LaRh$_{3}$Si$_{2}$ (Imma), relaxed using the r2SCAN functional, c the shortest axis and b the longest; HSE06 + Boltzmann transport with a constant mean free path (remark: the same calculation in r2SCAN missed its lab check; so anisotropic that a polycrystal's value can lie far from the mean); apparent carrier conc. n$_{Hall}$ at 295 K (from magnitude of avg. R$_{H}$): 0.278 ×10²² cm⁻³; Hall mobility at 295 K divided by the mean free path in nm: 5.37 cm²/Vs